Formula & Case & Method & Remark & Result \\
\hline
gaseous Co(MeCp) & name: (methylcyclopentadienyl)cobalt & ωB97M-V//ωB97X-D3(BJ) & - & first vertical ionization energy 6.56 eV; AIE 6.55 eV \\
gaseous LuF2 & name: lutetium difluoride & CCSD(T)//ωB97X-D3(BJ) & not checked against measurements & first vertical ionization energy 6.97 eV; AIE 6.94 eV; EA_vert 1.44 eV; EA (adiabatic) 1.53 eV; vertical detachment energy (VDE) of the anion 1.55 eV \\
gaseous C5Me5H & name: pentamethylcyclopentadiene & ωB97M-V//ωB97X-D3(BJ) & - & first vertical ionization energy 7.25 eV; AIE 7.01 eV \\
gaseous AsFCl & name: chlorofluoroarsenic & CCSD(T)//ωB97X-D3(BJ) & not checked against measurements & first vertical ionization energy 8.92 eV; AIE 8.78 eV; EA_vert 1.26 eV; EA (adiabatic) 1.49 eV; vertical detachment energy (VDE) of the anion 1.66 eV \\
gaseous HNiPr2 & name: diisopropylamine & r²SCAN-D4//ωB97X-D3(BJ) & this method's mean absolute error is over its lab check's limit & first vertical ionization energy 8.15 eV \\
gaseous SnMe2(vinyl) & name: dimethyl(vinyl)tin & PBE0-D3(BJ)//ωB97X-D3(BJ) & not checked against measurements & first vertical ionization energy 7.10 eV; AIE 6.25 eV; EA_vert 0.97 eV; EA (adiabatic) 1.60 eV; vertical detachment energy (VDE) of the anion 2.09 eV \\
gaseous GeCl2(PMe3) & name: dichloro(trimethylphosphine)germanium & B2GP-PLYP-D3(BJ)//ωB97X-D3(BJ) & not checked against measurements & first vertical ionization energy 8.32 eV; AIE 7.71 eV; EA (adiabatic) 0.55 eV; vertical detachment energy (VDE) of the anion 2.19 eV \\
gaseous InCl2(StBu) & name: (tert-butanethiolato)dichloroindium & ωB97M-V//ωB97X-D3(BJ) & not checked against measurements & first vertical ionization energy 9.41 eV; AIE 8.93 eV; EA_vert 0.54 eV; EA (adiabatic) 1.94 eV; vertical detachment energy (VDE) of the anion 3.07 eV \\
gaseous Ti(OtBu) & name: (tert-butoxo)titanium & PBE0-D3(BJ)//ωB97X-D3(BJ) & not checked against measurements; a ground state's spin is unsure & first vertical ionization energy 5.78 eV; adiabatic ionization potential with rearrangement of the cation 5.87 eV; EA_vert 0.63 eV; EA (adiabatic) 0.81 eV \\
gaseous SiBrI & name: bromoiodosilylene & B2GP-PLYP-D3(BJ)//ωB97X-D3(BJ) & - & first vertical ionization energy 9.14 eV; AIE 8.84 eV \\
gaseous ZrCl4(CO) & name: carbonyltetrachlorozirconium & B2GP-PLYP-D3(BJ)//ωB97X-D3(BJ) & not checked against measurements & first vertical ionization energy 11.54 eV; AIE 10.54 eV; EA_vert 1.11 eV; EA (adiabatic) 1.96 eV; vertical detachment energy (VDE) of the anion 2.66 eV \\
gaseous Si2H3 & name: disilenyl radical & PBE0-D3(BJ)//ωB97X-D3(BJ) & not checked against measurements & first vertical ionization energy 8.52 eV; EA_vert 2.07 eV; vertical detachment energy (VDE) of the anion 2.21 eV \\
gaseous AlH2(NEt2) & name: (diethylamido)dihydridoaluminium & CCSD(T)//ωB97X-D3(BJ) & - & first vertical ionization energy 8.46 eV \\
gaseous [CuI]2 & name: copper monoiodide dimer & ωB97M-V//ωB97X-D3(BJ) & - & first vertical ionization energy 8.88 eV \\
gaseous Zr(vinyl)4 & name: tetravinylzirconium & ωB97M-V//ωB97X-D3(BJ) & not checked against measurements & first vertical ionization energy 8.99 eV; adiabatic ionization potential with rearrangement of the cation 5.22 eV; EA (adiabatic) 0.52 eV; vertical detachment energy (VDE) of the anion 0.95 eV \\
gaseous SnH(NMe2) & name: (dimethylamido)hydridotin & ωB97M-V//ωB97X-D3(BJ) & not checked against measurements & first vertical ionization energy 8.46 eV; AIE 7.72 eV; EA_vert 0.40 eV; EA (adiabatic) 0.60 eV; vertical detachment energy (VDE) of the anion 0.78 eV \\
gaseous W(tBu)F5 & name: (tert-butyl)pentafluorotungsten & ωB97M-V//ωB97X-D3(BJ) & not checked against measurements & first vertical ionization energy 10.32 eV; adiabatic ionization energy (cation is a weakly bound complex of fragments) 7.93 eV; EA_vert 2.33 eV; EA (adiabatic) 2.90 eV; vertical detachment energy (VDE) of the anion 3.48 eV \\
gaseous HfF2 & name: hafnium difluoride & CCSD(T)//ωB97X-D3(BJ) & not checked against measurements; the spin-orbit correction may lower a closed shell slightly too much & first vertical ionization energy 8.10 eV; AIE 7.86 eV; EA_vert 0.62 eV; EA (adiabatic) 0.77 eV \\
gaseous InOF & name: fluorooxoindium & CCSD(T)//ωB97X-D3(BJ) & not checked against measurements & first vertical ionization energy 10.20 eV; AIE 9.97 eV; EA_vert 1.09 eV; EA (adiabatic) 1.96 eV; vertical detachment energy (VDE) of the anion 3.16 eV \\
gaseous TiMe4 & name: tetramethyltitanium & PBE0-D3(BJ)//ωB97X-D3(BJ) & not checked against measurements & first vertical ionization energy 9.20 eV; adiabatic ionization potential with rearrangement of the cation 7.00 eV; EA_vert 0.13 eV; EA (adiabatic) 0.65 eV; vertical detachment energy (VDE) of the anion 1.01 eV \\
gaseous GaH3(PMe3) & name: trihydrido(trimethylphosphine)gallium & PBE0-D3(BJ)//ωB97X-D3(BJ) & not checked against measurements & first vertical ionization energy 9.24 eV; adiabatic ionization energy (cation is a weakly bound complex of fragments) 7.43 eV \\
gaseous RuO2F2 & name: difluorodioxoruthenium & PBE0-D3(BJ)//ωB97X-D3(BJ) & not checked against measurements & first vertical ionization energy 11.18 eV; AIE 10.86 eV; EA_vert 2.91 eV; EA (adiabatic) 3.43 eV; vertical detachment energy (VDE) of the anion 3.71 eV \\
gaseous MoO2MeCl & name: chloro(methyl)dioxomolybdenum & CCSD(T)//ωB97X-D3(BJ) & not checked against measurements & first vertical ionization energy 11.37 eV; adiabatic ionization potential with rearrangement of the cation 9.52 eV; EA_vert 1.39 eV; EA (adiabatic) 2.11 eV; vertical detachment energy (VDE) of the anion 2.46 eV \\
gaseous Ni(CO)(PH3) & name: carbonyl(phosphine)nickel & PBE0-D3(BJ)//ωB97X-D3(BJ) & not checked against measurements; the double hybrid and the other functionals disagree & first vertical ionization energy 6.75 eV; AIE 6.59 eV \\
gaseous Ga(OAc)3 & name: tris(acetato)gallium & PBE0-D3(BJ)//ωB97X-D3(BJ) & not checked against measurements & first vertical ionization energy 10.16 eV; adiabatic ionization potential with rearrangement of the cation 9.34 eV; adiabatic EA with rearrangement of the anion 0.54 eV; vertical photodetachment energy of the anion in its rearranged form 3.21 eV \\
gaseous SnF(NH2) & name: amidofluorotin & r²SCAN-D4//ωB97X-D3(BJ) & not checked against measurements & first vertical ionization energy 9.69 eV; AIE 8.98 eV; EA_vert 0.31 eV; EA (adiabatic) 0.62 eV; vertical detachment energy (VDE) of the anion 1.17 eV \\
gaseous TiCl3(OtBu) & name: (tert-butoxo)trichlorotitanium & r²SCAN-D4//ωB97X-D3(BJ) & not checked against measurements & first vertical ionization energy 10.12 eV; EA_vert 1.02 eV; EA (adiabatic) 1.74 eV; vertical detachment energy (VDE) of the anion 2.21 eV \\
gaseous SiMe2Cl2 & name: dichlorodimethylsilane & ωB97M-V//ωB97X-D3(BJ) & not checked against measurements & first vertical ionization energy 10.84 eV; AIE 10.23 eV \\
gaseous Sc(SH)2 & name: bis(sulfanyl)scandium & PBE0-D3(BJ)//ωB97X-D3(BJ) & not checked against measurements & first vertical ionization energy 7.11 eV; AIE 6.68 eV; EA_vert 1.25 eV; EA (adiabatic) 1.29 eV; vertical detachment energy (VDE) of the anion 1.31 eV \\
gaseous MoOClI & name: chloroiodooxomolybdenum & ωB97M-V//ωB97X-D3(BJ) & not checked against measurements; spin-contaminated & first vertical ionization energy 9.24 eV \\
gaseous GeH2(GeH3) & name: (germyl)dihydridogermanium & r²SCAN-D4//ωB97X-D3(BJ) & not checked against measurements & first vertical ionization energy 8.31 eV; AIE 7.60 eV; EA_vert 1.19 eV; EA (adiabatic) 2.04 eV; vertical detachment energy (VDE) of the anion 2.67 eV \\
gaseous NbO2 & name: niobium dioxide & PBE0-D3(BJ)//ωB97X-D3(BJ) & not checked against measurements & first vertical ionization energy 7.98 eV; EA_vert 1.62 eV; EA (adiabatic) 1.66 eV; vertical detachment energy (VDE) of the anion 1.71 eV \\